{"formula": "(102)-oriented tetragonal NiCoTi2 surface", "sg": "P4/mmm, #123", "xc": "r²SCAN", "work function [eV]": 4.06}
{"formula": "(010)-oriented orthorhombic Cu4Te3S surface", "sg": "Pmn2_1, #31", "xc": "r²SCAN+rVV10", "work function [eV]": 5.46}
{"formula": "(110)-oriented tetragonal SnLa2CaN surface", "sg": "P4/mmm, #123", "xc": "r²SCAN", "work function [eV]": 2.31}
{"formula": "MgCoGa", "sg": "Imma", "case": "(121) surface", "xc": "PBEsol", "work function [eV]": 4.21}
{"formula": "Mn2Ga3", "sg": "P4/m", "case": "(121) surface", "xc": "r²SCAN", "work function [eV]": 4.40}
{"formula": "(103)-oriented tetragonal GaPt2LaSi surface", "sg": "P4/nmm, #129", "xc": "r²SCAN", "work function [eV]": 3.88}
{"formula": "(100)-oriented cubic Fe21Mn2B6 surface", "sg": "Fm-3m, #225", "xc": "r²SCAN", "work function [eV]": 4.19}
{"formula": "Na13Pb2", "sg": "P-1", "case": "(212) surface", "xc": "r²SCAN", "work function [eV]": 2.98}
{"formula": "(001)-oriented tetragonal Ni8BaAs4 surface", "sg": "I4/m, #87", "case": "NM calculation", "xc": "r²SCAN", "work function [eV]": 3.98}
{"formula": "MnNi3Ga", "sg": "C2/c", "case": "(001) surface", "xc": "r²SCAN", "work function [eV]": 4.77}
{"formula": "A15 V3Ir", "sg": "Pm-3n", "case": "(221) surface", "xc": "r²SCAN", "work function [eV]": 4.11}
{"formula": "(031)-oriented orthorhombic PtY3 surface", "sg": "Pnma, #62", "xc": "r²SCAN", "work function [eV]": 3.34}
{"formula": "(10-11)-oriented trigonal In7K2 surface", "sg": "P-3m1, #164", "xc": "r²SCAN", "work function [eV]": 3.71}
{"formula": "(10-13)-oriented hexagonal AlSc2 surface", "sg": "P6_3/mmc, #194", "xc": "r²SCAN", "work function [eV]": 3.45}
{"formula": "(023)-oriented orthorhombic AlSm4Se2 surface", "sg": "Cmcm, #63", "xc": "r²SCAN+rVV10", "work function [eV]": 3.20}
{"formula": "Fe6Co", "sg": "R-3m", "case": "(10-17) surface", "xc": "r²SCAN", "work function [eV]": 4.89}